When In8IrLa2 in P4/mmm (r2SCAN-relaxed structure) is calculated with PBEsol + Boltzmann transport with a constant mean free path (remark: the same calculation in r2SCAN missed its lab check; so anisotropic that a polycrystal's value can lie far from the mean), the ordinary weak-field Hall coefficient at 295 K (negative if electron-like) (field along a) is -2.60 ×10⁻¹⁰ m³/C, the ordinary weak-field Hall coefficient at 295 K (negative if electron-like) (field along c) is -5.01 ×10⁻¹⁰ m³/C and the ordinary weak-field Hall coefficient at 295 K (negative if electron-like) (averaged over directions) is -3.40 ×10⁻¹⁰ m³/C.

We ran LAK + Boltzmann transport with a constant mean free path on Ge4Lu3 in Cmcm (r2SCAN-relaxed structure, a < b < c) (remark: the same calculation in r2SCAN missed its lab check) and found that its ordinary weak-field Hall coefficient at 295 K (negative if electron-like) (field along a) is 1.88 ×10⁻¹⁰ m³/C, its ordinary weak-field Hall coefficient at 295 K (negative if electron-like) (field along b) is 10.1 ×10⁻¹⁰ m³/C, its ordinary weak-field Hall coefficient at 295 K (negative if electron-like) (field along c) is 5.87 ×10⁻¹⁰ m³/C and its ordinary weak-field Hall coefficient at 295 K (negative if electron-like) (averaged over directions) is 5.96 ×10⁻¹⁰ m³/C.

When PtScZn in Cmcm (geometry optimized at the r²SCAN level, axis convention a < c < b) is calculated with HSE06 + Boltzmann transport with a constant mean free path (remark: the same calculation in r2SCAN missed its lab check; a component's sign depends on the scattering that is assumed), the ordinary weak-field Hall coefficient at 295 K (negative if electron-like) (field along a) is 0.616 ×10⁻¹⁰ m³/C, the ordinary weak-field Hall coefficient at 295 K (negative if electron-like) (field along b) is 0.793 ×10⁻¹⁰ m³/C, the ordinary weak-field Hall coefficient at 295 K (negative if electron-like) (field along c) is 0.510 ×10⁻¹⁰ m³/C and the ordinary weak-field Hall coefficient at 295 K (negative if electron-like) (averaged over directions) is 0.640 ×10⁻¹⁰ m³/C.

We ran PBEsol + Boltzmann transport with a constant mean free path on Ti2Ni-type CoHf2 (r2SCAN-relaxed structure) (remark: the same calculation in r2SCAN missed its lab check) and found that its ordinary weak-field Hall coefficient at 295 K (negative if electron-like) is -2.35 ×10⁻¹⁰ m³/C.

When YCI in C2/m (r2SCAN structure, axes b < a < c) is calculated with r2SCAN+SOC + Boltzmann transport with a constant mean free path (remark: the same calculation in r2SCAN missed its lab check; without dispersion, so weakly bound layers or chains may lie too far apart; so anisotropic that a polycrystal's value can lie far from the mean; numerically unsure, as it hardly conducts in one direction), the ordinary weak-field Hall coefficient at 295 K (negative if electron-like) (averaged over directions) is 20.8 ×10⁻¹⁰ m³/C.

We ran PBEsol + Boltzmann transport with a constant relaxation time on La4Rh3 in I-43d (r2SCAN-relaxed structure) (remark: the same calculation in r2SCAN missed its lab check on Hall coefficients for a constant mean free path) and found that its ordinary weak-field Hall coefficient at 295 K (negative if electron-like) is -1.26 ×10⁻¹⁰ m³/C.

We ran PBEsol + Boltzmann transport with a constant mean free path on NiPTa in Pnma (r2SCAN cell and atomic positions, with c > a > b) (remark: the same calculation in r2SCAN missed its lab check) and found that its ordinary weak-field Hall coefficient at 295 K (negative if electron-like) (field along a) is 16.8 ×10⁻¹⁰ m³/C, its ordinary weak-field Hall coefficient at 295 K (negative if electron-like) (field along b) is 26.4 ×10⁻¹⁰ m³/C, its ordinary weak-field Hall coefficient at 295 K (negative if electron-like) (field along c) is -14.0 ×10⁻¹⁰ m³/C and its ordinary weak-field Hall coefficient at 295 K (negative if electron-like) (averaged over directions) is 9.74 ×10⁻¹⁰ m³/C.

We ran HSE06 + Boltzmann transport with a constant mean free path on Hf2Be17 in R-3m (r2SCAN structure) (remark: the same calculation in r2SCAN missed its lab check) and found that its ordinary weak-field Hall coefficient at 295 K (negative if electron-like) (field along a) is 3.29 ×10⁻¹⁰ m³/C, its ordinary weak-field Hall coefficient at 295 K (negative if electron-like) (field along c) is 1.95 ×10⁻¹⁰ m³/C and its ordinary weak-field Hall coefficient at 295 K (negative if electron-like) (averaged over directions) is 2.84 ×10⁻¹⁰ m³/C.

When HfOsSi in Ima2 (at the r2SCAN equilibrium geometry, lattice constants ordered c < a < b) is calculated with r2SCAN + Boltzmann transport with a constant mean free path (remark: this method missed its lab check; so anisotropic that a polycrystal's value can lie far from the mean), the ordinary weak-field Hall coefficient at 295 K (negative if electron-like) (field along a) is 13.0 ×10⁻¹⁰ m³/C, the ordinary weak-field Hall coefficient at 295 K (negative if electron-like) (field along b) is 6.07 ×10⁻¹⁰ m³/C, the ordinary weak-field Hall coefficient at 295 K (negative if electron-like) (field along c) is -3.06 ×10⁻¹⁰ m³/C and the ordinary weak-field Hall coefficient at 295 K (negative if electron-like) (averaged over directions) is 5.33 ×10⁻¹⁰ m³/C.

When ClHLu in R-3m (r2SCAN-relaxed structure) is calculated with r2SCAN+SOC + Boltzmann transport with a constant relaxation time (remark: the same calculation in r2SCAN missed its lab check on Hall coefficients for a constant mean free path; without dispersion, so weakly bound layers or chains may lie too far apart; a component's sign depends on the scattering that is assumed; so anisotropic that a polycrystal's value can lie far from the mean; numerically unsure, as it hardly conducts in one direction), the ordinary weak-field Hall coefficient at 295 K (negative if electron-like) (field along a) is -39.9 ×10⁻¹⁰ m³/C, the ordinary weak-field Hall coefficient at 295 K (negative if electron-like) (field along c) is 49.0 ×10⁻¹⁰ m³/C and the ordinary weak-field Hall coefficient at 295 K (negative if electron-like) (averaged over directions) is -10.2 ×10⁻¹⁰ m³/C.

When BaRu3Sn6 in Cmcm (at the r2SCAN equilibrium geometry, lattice constants ordered c < a < b) is calculated with LAK + Boltzmann transport with a constant mean free path (remark: the same calculation in r2SCAN missed its lab check; so anisotropic that a polycrystal's value can lie far from the mean), the ordinary weak-field Hall coefficient at 295 K (negative if electron-like) (field along a) is -4.51 ×10⁻¹⁰ m³/C, the ordinary weak-field Hall coefficient at 295 K (negative if electron-like) (field along b) is 6.83 ×10⁻¹⁰ m³/C, the ordinary weak-field Hall coefficient at 295 K (negative if electron-like) (field along c) is 17.9 ×10⁻¹⁰ m³/C and the ordinary weak-field Hall coefficient at 295 K (negative if electron-like) (averaged over directions) is 6.74 ×10⁻¹⁰ m³/C.

When MAX-phase InNZr2 is calculated with r2SCAN + Boltzmann transport with electron-phonon scattering (remark: this method missed its lab check on Hall coefficients for a constant mean free path), the ordinary weak-field Hall coefficient at 295 K (negative if electron-like) (field along a) is -7.07 ×10⁻¹⁰ m³/C, the ordinary weak-field Hall coefficient at 295 K (negative if electron-like) (field along c) is -4.11 ×10⁻¹⁰ m³/C, the ordinary weak-field Hall coefficient at 295 K (negative if electron-like) (averaged over directions) is -6.08 ×10⁻¹⁰ m³/C and the phonon-limited Hall mobility at 295 K (from the means over directions) is 20 cm²/(V s).

When LaRh3Si2 in P6/mmm (r2SCAN structure) is calculated with r2SCAN+SOC + Boltzmann transport with a constant mean free path (remark: the same calculation in r2SCAN missed its lab check; so anisotropic that a polycrystal's value can lie far from the mean), the ordinary weak-field Hall coefficient at 295 K (negative if electron-like) (field along a) is 3.31 ×10⁻¹⁰ m³/C, the ordinary weak-field Hall coefficient at 295 K (negative if electron-like) (field along c) is -11.3 ×10⁻¹⁰ m³/C and the ordinary weak-field Hall coefficient at 295 K (negative if electron-like) (averaged over directions) is -1.56 ×10⁻¹⁰ m³/C.

When GaRhZr in P-62m (r2SCAN-relaxed structure) is calculated with r2SCAN+SOC + Boltzmann transport with a constant relaxation time (remark: the same calculation in r2SCAN missed its lab check on Hall coefficients for a constant mean free path; so anisotropic that a polycrystal's value can lie far from the mean), the ordinary weak-field Hall coefficient at 295 K (negative if electron-like) (field along a) is -1.94 ×10⁻¹⁰ m³/C, the ordinary weak-field Hall coefficient at 295 K (negative if electron-like) (field along c) is 4.50 ×10⁻¹⁰ m³/C and the ordinary weak-field Hall coefficient at 295 K (negative if electron-like) (averaged over directions) is 0.206 ×10⁻¹⁰ m³/C.

When Sr in Im-3m (r2SCAN structure) is calculated with LAK + Boltzmann transport with a constant relaxation time (remark: the same calculation in r2SCAN missed its lab check on Hall coefficients for a constant mean free path), the ordinary weak-field Hall coefficient at 295 K (negative if electron-like) is 8.83 ×10⁻¹⁰ m³/C.

We ran PBEsol + Boltzmann transport with electron-phonon scattering on Cu2Sc in I4/mmm (remark: the same calculation in r2SCAN missed its lab check on Hall coefficients for a constant mean free path) and found that its ordinary weak-field Hall coefficient at 295 K (negative if electron-like) (field along a) is -2.12 ×10⁻¹⁰ m³/C, its ordinary weak-field Hall coefficient at 295 K (negative if electron-like) (field along c) is 1.50 ×10⁻¹⁰ m³/C, its ordinary weak-field Hall coefficient at 295 K (negative if electron-like) (averaged over directions) is -0.908 ×10⁻¹⁰ m³/C and its phonon-limited Hall mobility at 295 K (from the means over directions) is 7.7 cm²/(V s).